Computed values

## TaN (tantalum nitride) [No. 189], vacancy-mediated migration of Zr, on the Ta sublattice, in a pair with one Ta vacancy
DFT-r2SCAN results
Bader charge of Zr (at the transition state): 2.04 e
magnetic moment of Zr (at the transition state): 0 μB
relaxation volume (at the transition state): 3.0 Å³
shortest Zr-N distance (at the transition state): 2.17 Å

## clean monoclinic ZrO$_{2}$($\bar{1}$11) slab, surface Zr atom (bonded to 5 O, and to O of the adsorbate; 1.0 Å below the adsorbate-free surface's top heavy atom) beside intact adsorbed acetone, at a coverage of 0.75/nm²
r²SCAN on r²SCAN+rVV10 geometries results
remark: a bond of the surface opens
Bader charge of Zr (ground state): 2.63 e
Bader charge of Zr (with the core hole, counting its charge): 2.68 e

## hydroxylated anatase TiO2(001), with 4.7 terminal OH per nm², Zr atom (in C6H18N3Zr; bonded to 3 N, and to 3 O of the surface) of the adsorbed product of the step O-H* + Zr(NMe2)4 → O-Zr(NMe2)3* + HNMe2, coverage 0.78 per nm²
r²SCAN on r²SCAN+rVV10 geometries results
remark: the real surface's full reconstruction is left out; the product may have lower forms
Bader charge of Zr (ground state): 2.49 e
Bader charge of Zr (with the core hole, counting its charge): 2.45 e
adsorbate's gain of Bader electrons with the core hole (which overstates the charge transfer): 0.50

## zirconium interstitial in amorphous HfO$_{2}$, q = +1, average of the lowest-energy sites of the cells
DFT-r2SCAN results
remark: a learned potential made the glass; charge or spin leaves the guest in some cells
Bader charge of Zr: 2.10 e
net spin moment: 1 μB

## Si(100)-(2×1):F with F–Si–Si–F dimers, Zr atom (in C9H17N2Zr; bonded to 2 N and 5 C, and to 2 F of the surface) of reacted ZrCp(NMe2)3 (split into C9H17FN2Zr (with F from the slab, on F) and C2H6N (on Si)), at a coverage of 0.85/nm²
r²SCAN on r²SCAN+rVV10 geometries results
remark: other products may be lower
Bader charge of Zr (ground state): 2.34 e
Bader charge of Zr (with the core hole, counting its charge): 2.25 e
adsorbate's gain of Bader electrons with the core hole (which overstates the charge transfer): 0.18

## monoclinic HfO2 [P21/c], Zr on Hf's site next to interstitial Cu, charge +1, atom: Zr with 7 O at 2.00 to 2.37 Å and 1 Cu at 2.70 Å, part of the defect
DFT-r2SCAN results
Bader charge of Zr (ground state): 2.62 e

## TiN (titanium nitride) [No. 225], decohesion at a (100) layer of zirconium atoms substituting for titanium, areal density of Zr 2.79 per nm² (1 every 4 planar primitive cells), neutral cell, future cleavage plane between layers 2.12 Å apart with Ti and N outermost on each face, Zr sheet in the bulk before fracture
DFT-r2SCAN results
Bader charge of Zr: 2.08 e
shortest Zr-N distance: 2.171 Å
expansion normal to the sheet: 0.11 Å

## cubic Y$_{2}$O$_{3}$, Zr-H pair ($\mathrm{Zr_{Y}}$–$\mathrm{H_{i}}$), charge 0, on the Y site with 6 O at 2.28 Å, atom: Zr with 6 O at 2.07 to 2.15 Å, part of the defect
DFT-r2SCAN results
Bader charge of Zr (ground state): 2.63 e